Computed values

At the PBEsol+DMFT level, a (10-10)-oriented CrLiRb2Br6 surface in P-3m1 (6.3 Å thick layer) shows a computed energy gap of 1.51 eV.
According to TM, a Pt_Co center in AlCo3Zr2 in P6_3/mmc (x_Pt = 16.7%) (remark: doubtful: the average over energy may be far from the value at the Fermi level itself, and can even change the other way) has a density of electronic states g(E) within roughly 0.4 eV on either side of the Fermi level of 0.921 states/eV per atom.